DFT results

crystal & symmetry & case & lab value & method & remark & ionisation energy I at the semilocal level [eV] & EA (semi-local DFT) [eV] \\
\hline
Ag5IF4 & C2/m & (31-2) surface & - & r2SCAN & about 0.4 eV more on a face of like energy; the crystal distorts in a learned potential & 5.49 & 5.04 \\
GaPHCl & P-3m1 & (0001) surface & - & r²SCAN+rVV10 & - & 7.80 & 5.59 \\
ScMgTmCS₂ & P3m1, No. 156 & (011̄2) slab, against: TiO2 & - & r2SCAN & 4f levels left out & 4.31 & 3.55 \\
magnesium hafnium oxide (MgHfO₃) & R3̄, No. 148 & (0001) slab & - & r2SCAN & about 1.4 eV more on a face of like energy & 6.02 & 0.40 \\
gadolinium gallium aluminum oxide (Gd₂GaAlO₆) & P2₁/c, No. 14 & (010) slab, against: GaN & - & r2SCAN & - & 6.96 & 1.97 \\
sodium aluminum telluride (NaAlTe₂) & Pna2₁, No. 33 & (100) slab, against: water & - & r²SCAN+rVV10 & - & 6.05 & 3.31 \\
PbZnF6 & R-3 & (01-12) surface & - & r²SCAN+rVV10 & - & 10.23 & 7.70 \\
niobium vanadium oxide (NbVO₅) & P4/n, No. 85 & (001) slab & - & r²SCAN+rVV10 & - & 9.05 & 6.76 \\
barium telluride (BaTe) & Cmcm, No. 63 & (010) slab & BaTe (cubic, Fm-3m): ionisation energy 4.8 eV (298 K, photoelectric threshold), electron affinity 1.43 eV (298 K) & r²SCAN+rVV10 & the crystal distorts in a learned potential & 4.09 & 2.58 \\
radium hafnium nitride (RaHfN₂) & P4/nmm, No. 129 & (001) slab & - & r²SCAN+rVV10 & - & 1.56 & 0.21 \\
ReZnSbO₇ & P3̄, No. 147 & (0001) slab & - & r²SCAN+rVV10 & - & 9.38 & 6.13 \\
orthorhombic GaNdO₃ & - & (121) slab, against: InP & - & r2SCAN & about 0.6 eV less on a face of like energy; 4f levels left out & 7.11 & 2.59 \\